DFT results

| formula | system | method | remark | result |
|---|---|---|---|---|
| model SiOCH: methylated a-SiO₂, 2.8 Si-CH₃ nm⁻², 1.4 OH nm⁻² | inhibitor layer of HCOOH (bound by HCOOH + OH* → CHO2* + H2O), in-plane cell area 1.45 nm² | HSE06-D3(BJ)//r²SCAN+rVV10 | r2SCAN+rVV10 missed its lab check on layers' densities and losses; another form might fill its gaps; one patch of a glass that a learned potential made; the full layer is unfavourable at 200 °C and 100 Pa; the slab may have a lower form | number of molecules per unit area at saturation (until sites run out or further molecules gain over 0.5 eV less than the first) 1.4 molecules per nm² |
| amorphous HfO2 with 6.7 OH per nm² | inhibitor layer of butylphosphonic acid (bound by BuPO3H2 + OH* → PC4H10O3* + H2O), 1.19 nm² cell | ωB97M-V//r²SCAN+rVV10 | r2SCAN+rVV10 missed its lab check on layers' densities and losses; one patch of a glass that a learned potential made; sensitive to the site; some protons have moved | number of molecules per unit area at saturation (until sites run out or further molecules gain over 1.2 eV less than the first) 3.3 molecules per nm² |
| clean TiN (100) facet | inhibitor layer of butylamine (bound by BuNH2 → C4H10N* + ½ H2), in-plane cell area 1.78 nm² | optB88-vdW//r²SCAN+rVV10 | r2SCAN+rVV10 missed its lab check on layers' densities and losses | number of molecules per unit area at saturation (until sites run out or further molecules gain over 0.5 eV less than the first) 5.6 molecules per nm² |